TiAl3-type Pd3In (No. 139), tungsten dopant on a palladium site (WPd) (site 2 of 2), 1 out of 24 | r2SCAN+SOC | density of states within about 0.4 eV of the Fermi level 0.492 states/eV per atom
tetragonal Fe3Co3Ni (No. 107) | PBEsol | density of states within about 0.4 eV of the Fermi level 1.034 states/eV per atom | spin polarisation near the Fermi level -58.36 % | largest spin moment on one atom 2.675 μB
RbBi2 (Fd-3m), In substituting for Bi, 1 in 16 | r²SCAN (remark: doubtful: the k-mesh, or the interpolation on it, may be too coarse) | change in volume per atom 0.005 %
2H-barium nickelate, vanadium dopant on a nickel site, 1 out of 6 | r2SCAN+rVV10 | net spin moment of the cell 1 μB | largest spin moment on one atom 0.360 μB
SrAg2Zn (R-3m) | r²SCAN | formation energy -0.22 eV/atom
(0001)-oriented D019 MoIr3 surface, 8.7 Å thick | mBEEF (remark: doubtful: it includes the strain energy of another functional's geometry) | surface energy 2.80 J/m2
(110)-oriented tetragonal Ti3Ru surface (No. 123), 8.6 Å thick | HSE06 | calculated band gap 0.00 eV
(10-10)-oriented hexagonal CaAg2In surface (No. 194), 12.3 Å thick | SOGGA | density of states within about 0.2 eV of the Fermi level 0.483 states/eV per atom
monoclinic TaSn2S4Se2 (No. 12), two-dimensional structure, 2 monolayers | HSE06+D3(BJ) | density of states within about 0.2 eV of the Fermi level 0.154 states/eV per atom
Mg2Cd2ZnTe5 (Cm), neutral Mg-on-Zn antisite, 40-atom cell, from the pure elements | SevenNet-l3i5 (machine-learned potential) | formation energy -0.88 eV
monoclinic Zr5Ru (No. 12) | r²SCAN | formation energy -0.21 eV/atom
hexagonal Ti4GeC2P (No. 187), neutral carbon-site vacancy (VC), calculated in a cell of 32 atoms | r²SCAN | mean outward shift of the defect site's first shell of neighbours 0.072 Å | largest shift of a host atom 0.075 Å